According to r²SCAN, B6 Ba7 O18 Sc1 (R-3) has a bulk modulus under hydrostatic loading of 59.6 GPa.